First-principles data

crystal & symmetry & system & theory & remark & E$_{surf}$ [J/m^2] \\
\hline
TaNbWSi6 & Fmm2 & (100) surface, 9.2 Å film & HSE06 & doubtful: it includes the strain energy of another functional's geometry & 2.3 \\
GePbC & P$\bar{3}$m1 & (11$\bar{2}$0) slab, 5.8 Å thin film & r²SCAN & - & 0.8 \\